Computed values

rhombohedral Y₂Te₂S (R3̄m), lattice fixed to that of Bi₂Te₂S
functional: DFT-LDA
lowest optical phonon at the zone centre (negative if imaginary): 48.95 cm⁻¹

orthorhombic VAu₂Cu (Fmmm)
functional: DFT (PBE)
volume: 15.9 Å³/atom

Y2ScAlN4 (R-3m), +1% biaxial strain in the (10-10) plane
functional: PET-OMat-S (machine-learned potential)
energy relative to the unstrained cell: 2.383 meV/atom
mean in-plane stress, positive in tension: 3.059 GPa

cubic CsTlCl₃ (Fm3̄m), -1% [110] uniaxial strain
functional: r2SCAN meta-GGA
remark: doubtful
hole mass (harmonic mean over directions): 0.608 m_e

PdFePtNi (Pmmm)
functional: DFT (PBE)
remark: doubtful
mean Fermi velocity: 2.924 10⁵ m/s

tetragonal CdHgS₂ (P4̄m2)
functional: MACE-MPA-0 (machine-learned potential)
formation energy: -0.39 eV/atom

Rb3VF7 (P4/mbm)
functional: PBE+U
volume: 18.8 Å³/atom

Ta3NbS10 (Pm)
functional: DFT (PBE)
mean distance from the S site to its first shell of neighbours: 2.435 Å

Ni4AuCuSn2 (Amm2), +1% uniaxial strain along [100]
functional: SevenNet-l3i5 (machine-learned potential)
volume: 14.3 Å³/atom

monoclinic InBPAs (Pm)
functional: DFT-LDA
volume: 18.4 Å³/atom

monoclinic Ge₅Si₃ (Cm), +1.5% [100] uniaxial strain
functional: Tersoff (force field)
energy relative to the unstrained cell: 2.361 meV/atom
uniaxial stress, positive in tension: 2.327 GPa

trigonal Ga₂TeSe (P3̄m1)
functional: PBE+D3(BJ)
density: 5.276 g/cm³
mean distance to the nearest neighbour: 2.511 Å

Sn4SiGe3N8 (P1), on the lattice of Zn4SiGe3N8
functional: DFT (PBE)
hole mass (harmonic mean over directions): 0.413 m_e

rocksalt MgS (Fm3̄m)
functional: PBE+D3(BJ)
static dielectric constant: 13.9
experimental value: static permittivity 11 (rock salt)

monoclinic Al₃As₃N₈ (Pm)
functional: DFT (PBEsol)
remark: doubtful
hole mass (harmonic mean over directions): 1.648 m_e

monoclinic BiP₆ (C2/m), +1.5% strain along [001], no Poisson relaxation
functional: DFT-LDA
density of states within about 0.2 eV of the Fermi level: 0.404 states/eV per atom

monoclinic Al₄P₃As (Cm)
functional: GFN1-xTB (tight binding)
volume: 21.4 Å³/atom

aluminate sodalite Cd₄Al₆O₁₂S
functional: DFT (PBE)
mean electron effective mass: 0.38 m_e

tetragonal Mn₃Co₂Ni (P4/mmm)
functional: DFT (PBE)
density of states within about 0.2 eV of the Fermi level: 0.781 states/eV per atom
spin polarisation near the Fermi level: 60.38 %
largest spin moment on one atom: 3.191 μB

ferruccite (NaBF4) (Cmcm), +2% biaxial strain in the (001) plane, other dimensions held
functional: DFT (PBE)
energy relative to the unstrained cell: 0.359 meV/atom
mean in-plane stress, positive in tension: 0.933 GPa

InGaSSe, sheet, +3% biaxial strain in its plane
functional: DFT-LDA
remark: doubtful
ionization energy: 6.25 eV

orthorhombic MgAgN (Pnma), +1.6% [100] uniaxial strain
functional: DFT (PBEsol)
density of states within about 0.4 eV of the Fermi level: 0.173 states/eV per atom
energy relative to the unstrained cell: 0.699 meV/atom
uniaxial stress, positive in tension: 1.058 GPa

rock-salt NaBr (Fm-3m), -1.2% biaxial strain in the (001) plane
functional: DFT (PBEsol)
hole mass (harmonic mean over directions): 0.939 m_e
energy relative to the unstrained cell: 1.291 meV/atom
mean in-plane stress, positive in tension: -0.669 GPa

HfTi2TaSi4 (Pmmm)
functional: revPBE
density of states within about 0.2 eV of the Fermi level: 0.570 states/eV per atom